First-principles data

Compound	Symmetry	System	Method	Remark	Result
RaSrHfSnO6	F-43m	point defect Ba_Ra, 1 in 4	TM	doubtful: it includes the strain energy of another functional's geometry	substitution energy -0.47 eV
ZrRuCoGa	F-43m	(110) surface, 10.8 Å film	HSE06	doubtful: it includes the strain energy of another functional's geometry	surface energy 2.45 J/m²
AgNiO2	C2/c	(001) surface, 7.4 Å film	HSE06	doubtful: it includes the strain energy of another functional's geometry	surface energy 0.40 J/m²
MgMnPd14	P4/mmm	-	r²SCAN	-	lattice constant a 5.518 Å; lattice constant c 7.856 Å